{"formula": "W(110) (clean surface)", "case": "surface W atom (bonded to H and 10 W, and to C of the adsorbate; level with the adsorbate-free surface's top heavy atom; one of 4 alike) beside reacted HfCp2Me2 (split into C10H10Hf (on W) and 2 × CH3 (on W)), coverage 0.88 per nm²", "xc": "PBEsol ΔSCF on r²SCAN+rVV10 geometries", "remark": "its lab check passed, but had no case like this; other products may be lower", "tungsten 4f7/2 electron binding energy below the Fermi level after calibration against a single experimental peak [eV]": 31.22, "XPS chemical shift of W 4f7/2 from the substrate component [eV]": -0.17}